perturbation theory (r²SCAN) gives HgCd2S3 (Cc) (temperature: 300, bands: hse06, carriers: electrons, doping: 18) an optical dielectric constant (AMSET input) of 6.6.
perturbation theory (r²SCAN) gives CuGaSeS (Cc) (temperature: 600, bands: hse06, carriers: electrons, doping: 19) an optical dielectric constant (AMSET input) of 8.4.
perturbation theory (r²SCAN) gives AlAsGaP (R3m) an optical dielectric constant (AMSET input) of 8.9.
perturbation theory (r²SCAN) gives RbInTe2 (I4/mcm) an optical dielectric constant (AMSET input) of 6.4.
perturbation theory (r²SCAN) predicts that Rb2SeS2 (Cmc21) has an optical dielectric constant (AMSET input) of 4.2.
perturbation theory (r²SCAN+U) predicts that CuVO3 (copper vanadium oxide) (P-1) (temperature: 600, bands: hse06, carriers: electrons, doping: 19) has an optical dielectric constant (AMSET input) of 6.0.
perturbation theory (r²SCAN) gives CFLaN2 (Cmcm) an optical dielectric constant (AMSET input) of 4.0.
perturbation theory (r²SCAN) gives Ag2TeS3 (Cc) an optical dielectric constant (AMSET input) of 9.0.
perturbation theory (r²SCAN) predicts that Ba4ZrO6 (R-3c) has an optical dielectric constant (AMSET input) of 4.1.
perturbation theory (r²SCAN) gives Cd3SeTe2 (Imm2) (temperature: 600, bands: hse06, carriers: holes, doping: 19) an optical dielectric constant (AMSET input) of 7.2.
perturbation theory (r²SCAN) gives AsCa2I (R-3m) an optical dielectric constant (AMSET input) of 5.6.
perturbation theory (r²SCAN) gives CaSnF4 (P4/mmm) an optical dielectric constant (AMSET input) of 3.0.
perturbation theory (r²SCAN) gives FeSbSe (P21/c) an optical dielectric constant (AMSET input) of 23.4.
perturbation theory (r²SCAN) predicts that cubic AsB has an optical dielectric constant (AMSET input) of 9.3.
perturbation theory (r²SCAN) gives AcAs (actinium arsenide) (Fm-3m) (temperature: 300, bands: hse06, carriers: holes, doping: 19) an optical dielectric constant (AMSET input) of 13.4.
perturbation theory (r²SCAN) gives Sr3TaAs3O (Pnma) an optical dielectric constant (AMSET input) of 6.7.
perturbation theory (r²SCAN) predicts that InSbSe (Pnma) (temperature: 600, bands: hse06, carriers: holes, doping: 19) has an optical dielectric constant (AMSET input) of 9.4.
perturbation theory (r²SCAN) gives antiperovskite BiCa3N (Pm-3m) an optical dielectric constant (AMSET input) of 9.7.
perturbation theory (r²SCAN) gives MgHgTe2 (magnesium mercury telluride) (I-42d) (temperature: 600, bands: hse06, carriers: electrons, doping: 19) an optical dielectric constant (AMSET input) of 7.6.
perturbation theory (r²SCAN) gives Sc4C3 (scandium carbide) (I-43d) (temperature: 900, bands: hse06, carriers: electrons, doping: 19) an optical dielectric constant (AMSET input) of 16.5.
perturbation theory (r²SCAN) gives LaVN3 (P1) an optical dielectric constant (AMSET input) of 10.4.
perturbation theory (r²SCAN) predicts that zinc-blende CdSe (F-43m) has an optical dielectric constant (AMSET input) of 6.5.
perturbation theory (r²SCAN) gives CdZn3S4 (cadmium zinc sulfide) (I-42m) (temperature: 900, bands: hse06, carriers: holes, doping: 19) an optical dielectric constant (AMSET input) of 5.5.
perturbation theory (r²SCAN) predicts that MgCdSn2P4 (magnesium cadmium tin phosphide) (I-4) (temperature: 600, bands: hse06, carriers: electrons, doping: 19) has an optical dielectric constant (AMSET input) of 9.2.